Crystal, Symmetry, Theory, Result
Sc4Ir7Ge6, "Im-3m, no. 229", r2SCAN, electron occupation of the 4p subshell per germanium atom 3.0; band center ε_4p − E_F of occupied Ge states -4.02 eV
MnNb4O12, "P1, no. 1", r2SCAN+U, electron occupation of the 3d subshell per manganese atom 4.8; centroid of the occupied Mn 3d PDOS (E_VBM = 0) -3.91 eV; electron occupation of the 4d subshell per niobium atom 2.5; centroid of the occupied Nb 4d PDOS (E_VBM = 0) -3.65 eV; electron occupation of the 2p subshell per oxygen atom 4.8; centroid of the occupied O 2p PDOS (E_VBM = 0) -2.47 eV
LiMn(AsO4)(CO3), "P2_1, no. 4", r2SCAN+U, electron occupation of the 3d subshell per manganese atom 4.8; centroid of the occupied Mn 3d PDOS (E_VBM = 0) -3.69 eV; electron occupation of the 2p subshell per carbon atom 1.4; centroid of the occupied C 2p PDOS (E_VBM = 0) -5.38 eV; electron occupation of the 4s subshell per arsenic atom 0.5; centroid of the occupied As 4s PDOS (E_VBM = 0) -8.76 eV
Sr5CaBi4, C2/m, r2SCAN+rVV10, electron occupation of the 6s subshell per bismuth atom 1.8; band center ε_6s − E_F of occupied Bi states -10.71 eV; electron occupation of the 6p subshell per bismuth atom 4.9; band center ε_6p − E_F of occupied Bi states -2.17 eV
Bi6AsO12, "R-3, no. 148", r2SCAN, electron occupation of the 4p subshell per arsenic atom 1.2; band center ε_4p − E_F of occupied As states -5.30 eV; electron occupation of the 2p subshell per oxygen atom 5.0; band center ε_2p − E_F of occupied O states -2.59 eV
Ca6Co5O15, "C2, no. 5", r2SCAN+U, electron occupation of the 3d subshell per cobalt atom 7.0; centroid of the occupied Co 3d PDOS (E_VBM = 0) -2.99 eV; electron occupation of the 2p subshell per oxygen atom 5.1; centroid of the occupied O 2p PDOS (E_VBM = 0) -2.72 eV
SrAcAgSe3, P21/m, r2SCAN+rVV10, electron occupation of the 4d subshell per silver atom 9.8; centroid of the occupied Ag 4d PDOS (E_VBM = 0) -3.76 eV; electron occupation of the 6d subshell per actinium atom 1.9; electron occupation of the 5f subshell per actinium atom 0.5; centroid of the occupied Ac 5f PDOS (E_VBM = 0) -2.16 eV; electron occupation of the 4p subshell per selenium atom 4.9
NiIrBi6, C2/m, r2SCAN+rVV10, electron occupation of the 6p subshell per bismuth atom 3.2; band center ε_6p − E_F of occupied Bi states -3.09 eV
zavaritskite (BiOF), -, r2SCAN, electron occupation of the 2p subshell per fluorine atom 5.7; centroid of the occupied F 2p PDOS (E_VBM = 0) -3.27 eV
Sr3Ag2Sc2O5S2, "I4/mmm, no. 139", r2SCAN, electron occupation of the 4d subshell per silver atom 9.8; centroid of the occupied Ag 4d PDOS (E_VBM = 0) -3.50 eV; electron occupation of the 3d subshell per scandium atom 1.3; centroid of the occupied Sc 3d PDOS (E_VBM = 0) -2.94 eV; electron occupation of the 2p subshell per oxygen atom 5.1; centroid of the occupied O 2p PDOS (E_VBM = 0) -2.38 eV
BaCu4VO(PO4)4, "P42_12, no. 90", r2SCAN+U, electron occupation of the 5p subshell per barium atom 6.0; centroid of the occupied Ba 5p PDOS (E_VBM = 0) -11.11 eV; electron occupation of the 3d subshell per copper atom 9.2; centroid of the occupied Cu 3d PDOS (E_VBM = 0) -4.29 eV; electron occupation of the 3d subshell per vanadium atom 3.0; centroid of the occupied V 3d PDOS (E_VBM = 0) -3.31 eV
Ca3Mg7Cu2, R-3m, r2SCAN, electron occupation of the 3d subshell per copper atom 9.9; band center ε_3d − E_F of occupied Cu states -3.03 eV
CoSbP, "P2_1/c, no. 14", r2SCAN, electron occupation of the 3p subshell per phosphorus atom 3.6; centroid of the occupied P 3p PDOS (E_VBM = 0) -4.03 eV
CoSb2O6, P321, r2SCAN+U, electron occupation of the 2p subshell per oxygen atom 5.1; centroid of the occupied O 2p PDOS (E_VBM = 0) -3.58 eV
Cs3Ge2Cl7, "I4/mmm, no. 139", r2SCAN+rVV10, electron occupation of the 5p subshell per cesium atom 6.0; centroid of the occupied Cs 5p PDOS (E_VBM = 0) -8.45 eV; electron occupation of the 4s subshell per germanium atom 1.9; centroid of the occupied Ge 4s PDOS (E_VBM = 0) -6.93 eV; electron occupation of the 4p subshell per germanium atom 1.6; electron occupation of the 3p subshell per chlorine atom 5.5
Sc2PtGa3, "Pmm2, no. 25", r2SCAN, electron occupation of the 4p subshell per gallium atom 2.4; band center ε_4p − E_F of occupied Ga states -3.37 eV
LaGa2Al2, "I4/mmm, no. 139", r2SCAN, electron occupation of the 5d subshell per lanthanum atom 2.2; band center ε_5d − E_F of occupied La states -2.47 eV; electron occupation of the 4f subshell per lanthanum atom 0.2; band center ε_4f − E_F of occupied La states -1.40 eV; electron occupation of the 4s subshell per gallium atom 1.0; band center ε_4s − E_F of occupied Ga states -7.02 eV
ScTi2InN, "P4/mmm, no. 123", r2SCAN, electron occupation of the 5p subshell per indium atom 2.7; band center ε_5p − E_F of occupied In states -2.44 eV; electron occupation of the 2p subshell per nitrogen atom 4.2; band center ε_2p − E_F of occupied N states -5.08 eV
La3CuN, "P4/mbm, no. 127", r2SCAN+rVV10, electron occupation of the 2p subshell per nitrogen atom 3.9; band center ε_2p − E_F of occupied N states -3.04 eV
YNiRhGe2, "P4/nmm, no. 129", r2SCAN, electron occupation of the 4d subshell per yttrium atom 2.1; band center ε_4d − E_F of occupied Y states -2.90 eV; electron occupation of the 4d subshell per rhodium atom 8.3; band center ε_4d − E_F of occupied Rh states -2.93 eV; electron occupation of the 3d subshell per nickel atom 8.9; band center ε_3d − E_F of occupied Ni states -2.38 eV
RbMnZrS3, "Cmcm, no. 63", r2SCAN, electron occupation of the 4p subshell per rubidium atom 6.0; band center ε_4p − E_F of occupied Rb states -12.24 eV; electron occupation of the 3d subshell per manganese atom 5.5; band center ε_3d − E_F of occupied Mn states -3.35 eV; electron occupation of the 4d subshell per zirconium atom 2.8; electron occupation of the 3p subshell per sulfur atom 4.9
Ca6PN, "C2/m, no. 12", r2SCAN+rVV10, electron occupation of the 3p subshell per phosphorus atom 5.0; band center ε_3p − E_F of occupied P states -2.44 eV; electron occupation of the 2p subshell per nitrogen atom 4.9; band center ε_2p − E_F of occupied N states -2.58 eV
Sc4Ge2Sb, "I-42d, no. 122", r2SCAN, electron occupation of the 3d subshell per scandium atom 1.8; band center ε_3d − E_F of occupied Sc states -2.05 eV; electron occupation of the 4s subshell per germanium atom 1.5; band center ε_4s − E_F of occupied Ge states -8.61 eV; electron occupation of the 4p subshell per germanium atom 3.4; band center ε_4p − E_F of occupied Ge states -2.35 eV
C8H13N3O5, "P2_1, no. 4", r2SCAN+rVV10, electron occupation of the 2p subshell per carbon atom 2.5; centroid of the occupied C 2p PDOS (E_VBM = 0) -5.55 eV; electron occupation of the 1s subshell per hydrogen atom 0.6; centroid of the occupied H 1s PDOS (E_VBM = 0) -5.56 eV; electron occupation of the 2p subshell per oxygen atom 4.7; centroid of the occupied O 2p PDOS (E_VBM = 0) -3.54 eV
Zr4Ga3Ge, "Pmm2, no. 25", r2SCAN, electron occupation of the 4d subshell per zirconium atom 3.0; band center ε_4d − E_F of occupied Zr states -1.68 eV; electron occupation of the 4s subshell per gallium atom 1.1; band center ε_4s − E_F of occupied Ga states -6.61 eV; electron occupation of the 4p subshell per gallium atom 2.4; band center ε_4p − E_F of occupied Ga states -2.47 eV
La2Ni2SbP, P-6m2, r2SCAN, electron occupation of the 5d subshell per lanthanum atom 2.1; band center ε_5d − E_F of occupied La states -2.69 eV; electron occupation of the 4f subshell per lanthanum atom 0.2; band center ε_4f − E_F of occupied La states -1.88 eV; electron occupation of the 3d subshell per nickel atom 8.9; band center ε_3d − E_F of occupied Ni states -1.78 eV
B2 HfPt, "Pm-3m, no. 221", r2SCAN, electron occupation of the 5d subshell per hafnium atom 2.9; band center ε_5d − E_F of occupied Hf states -3.39 eV; electron occupation of the 5d subshell per platinum atom 8.9; band center ε_5d − E_F of occupied Pt states -4.20 eV
Sr3Ag4Si4, "Immm, no. 71", r2SCAN, electron occupation of the 4d subshell per silver atom 9.8; band center ε_4d − E_F of occupied Ag states -5.30 eV; electron occupation of the 3p subshell per silicon atom 3.6; band center ε_3p − E_F of occupied Si states -2.35 eV
ScPd6Sn2, "C2/m, no. 12", r2SCAN, electron occupation of the 3d subshell per scandium atom 1.8; band center ε_3d − E_F of occupied Sc states -3.01 eV; electron occupation of the 4d subshell per palladium atom 9.4; band center ε_4d − E_F of occupied Pd states -3.17 eV; electron occupation of the 5s subshell per tin atom 1.3; band center ε_5s − E_F of occupied Sn states -8.35 eV
La2Zn2Si, "C2/m, no. 12", r2SCAN, electron occupation of the 5d subshell per lanthanum atom 2.4; band center ε_5d − E_F of occupied La states -1.61 eV; electron occupation of the 4f subshell per lanthanum atom 0.1; band center ε_4f − E_F of occupied La states -1.34 eV; electron occupation of the 3d subshell per zinc atom 9.9; band center ε_3d − E_F of occupied Zn states -7.25 eV
Cs2LiCeAt6, "Fm-3m, no. 225", r2SCAN+rVV10, electron occupation of the 6p subshell per astatine atom 5.5; centroid of the occupied At 6p PDOS (E_VBM = 0) -2.18 eV
AgIn4F12, "I4/mmm, no. 139", r2SCAN, electron occupation of the 4d subshell per silver atom 10; band center ε_4d − E_F of occupied Ag states -3.85 eV; electron occupation of the 5s subshell per indium atom 0.6; band center ε_5s − E_F of occupied In states -7.79 eV; electron occupation of the 5p subshell per indium atom 0.5; band center ε_5p − E_F of occupied In states -7.78 eV